DFT results

Q: What does r2SCAN+rVV10 give for Sc₂CaTe₄ in P2/m?
A: The formation energy relative to the convex hull is 19 meV per atom, the cohesive energy E_c is 4.51 eV per atom, the calculated density is 4.88 g/cm^3 and the formation energy per atom including spin-orbit coupling is -1.552 eV per atom.

Task: estimate the r2SCAN+U result for Ta₂Ni₂Mg₂O₉ in P3̄c1.
Answer: formation energy -2.67 eV per atom

Q: What does r2SCAN + SOC give for InCdSbSe in R3m (remark: The undoped crystal's own electrons and holes change the coefficient by 10 μV/K or more up to 10¹⁸ per cm³ at 300 K, up to 10¹⁹ at 600 K and up to 10²⁰ at 900 K, and the second set's often at heavier doping and lower temperature too. Those values, of which some even have their sign reversed, hang on the gap, and on giving electrons and holes the same relaxation time. r2SCAN usually makes a gap too narrow. HSE06 gives these bands a gap of 0.18 eV)?
A: The undoped Seebeck coefficient α at room temperature (scattering rate ∝ DOS) is -83 uV/K, the undoped Seebeck coefficient α at 600 K (scattering rate ∝ DOS) is -71 uV/K and the undoped Seebeck coefficient α at 900 K (scattering rate ∝ DOS) is -67 uV/K.

Task: estimate the r2SCAN+rVV10 result for TlGeS₂ in Pnma.
Answer: specific heat at constant volume at 298 K 0.271 kJ/(kg K)